{"formula": "SnSc₄SiO₄", "sg": "#65", "xc": "optB86b-vdW", "remark": "doubtful: it includes the strain energy of another functional's geometry", "mixing enthalpy with respect to I4/mmm Sc₂SnO₂ and I4/mmm Sc₂SiO₂ [meV per atom]": 4.040}